DFT-PBEsol predicts that Ti3Ru2In3 (P-62m) has a mean atomic volume of 17.2 Å³/atom.
PET-MAD-S 1.6 (machine-learned potential) predicts that Rb2NaLiSe2 (P-4m2) (remark: without LO-TO splitting) has a top zone-centre optical mode of 281 1/cm.
HISS gives rhombohedral Ti₂NiAl₃ (R3̄m) (remark: doubtful: a missing or small moment may come from starting with too little spin, or none; without LO-TO splitting) a top zone-centre optical mode of 546 1/cm.
RPA@r2SCAN predicts that HfSiC2 (P63mc) has a ΔHf of -0.11 eV/atom.
DFT-r2SCAN predicts that tetragonal Hg₂GeSiAs₄ (I4̄) (-2% uniaxial strain parallel to [001]) has an average transverse strain of 0.726 %.
MACE-MPA-0 (machine-learned potential) gives monoclinic CdSiGeO₅ (C2/c) a mean atomic volume of 11.0 Å³/atom.
DFT-PBEsol gives tetragonal YSc₂Ga₂N₅ (I4/mmm) (remark: without LO-TO splitting) a top zone-centre optical mode of 687 1/cm.
DFT-HSE06 predicts that LiCu2BiS4 (I-42m) (+0.75% biaxial strain in the (001) plane) (remark: without LO-TO splitting) has a top zone-centre optical mode of 368 1/cm.
rVV10 predicts that tetragonal SrMgPd₂Ga (I4̄m2) has an electronic density of states near the Fermi level (within about 0.2 eV) of 0.475 states/eV per atom.
DFT-PBEsol predicts that orthorhombic indium niobate (Cmcm) has a shear modulus (VRH average) of 34.12 GPa, a Young's modulus (Voigt–Reuss–Hill average) of 88.20 GPa, a Poisson's ratio (Voigt–Reuss–Hill average) of 0.293, an aggregate compressional wave velocity VP of 4.781 km/s and a transverse sound velocity vt of the polycrystalline aggregate of 2.588 km/s.
PET-OMat-S+D3(BJ) (machine-learned potential) gives trigonal MgZn₃Se₂Te₂ (P3m1) (P = 2 GPa) a mean atomic volume of 25.5 Å³/atom.
vdW-DF3-opt2 gives trigonal tristrontium dibismuthide (P3̄m1) a ΔHf of -0.94 eV/atom.
DFT-PBEsol predicts that monoclinic CsZnInBr₂Cl₄ (C2) has a bulk modulus of 17 GPa.
MN12-L gives orthorhombic ordered TaSi₀.₅Ge₀.₅ (Amm2) (remark: doubtful) an average vF of 5.092 10⁵ m/s.
PET-OMat-S+D3(BJ) (machine-learned potential) gives monoclinic MgV₂Cl₆ (C2/m) (remark: not the ground state) a shear modulus (VRH average) of 16.20 GPa, a Young's modulus (Voigt–Reuss–Hill average) of 40.48 GPa and a Poisson's ratio (Voigt–Reuss–Hill average) of 0.250.
WC gives PdNi2Al (P4/mmm) (-1.5% uniaxial strain along [001]) an electronic density of states near the Fermi level (within about 0.2 eV) of 1.012 states/eV per atom, an average vF of 2.460 10⁵ m/s, a spin polarization P close to the Fermi level of -22.15 % and a largest on-site spin moment of 0.205 μ_B.